{"formula": "LiLa₂NbO₆", "sg": "P2₁/c, no. 14", "case": "+0.5% axial strain in the [001] direction", "xc": "r2SCAN meta-GGA", "ΔE vs. the undeformed cell [meV/atom]": 0.110, "uniaxial stress σ (positive in tension) [GPa]": 0.720}
{"formula": "Mo6Co7", "sg": "R-3m", "case": "+2.4% uniaxial strain along [0001], other dimensions held", "xc": "EAM (force field)", "ΔE vs. the undeformed cell [meV/atom]": 5.824, "uniaxial stress σ (positive in tension) [GPa]": 5.555}
{"formula": "WMo3", "sg": "P2/m", "case": "+1.5% uniaxial strain along [001]", "xc": "PET-OMat-S (machine-learned potential)", "ΔE vs. the undeformed cell [meV/atom]": 3.489, "uniaxial stress σ (positive in tension) [GPa]": 4.623}
{"formula": "Nb6MnMg", "sg": "Pm-3", "case": "-0.8% uniaxial strain along [111]", "xc": "DFT (PBEsol)", "ΔE vs. the undeformed cell [meV/atom]": 0.334, "uniaxial stress σ (positive in tension) [GPa]": -0.814}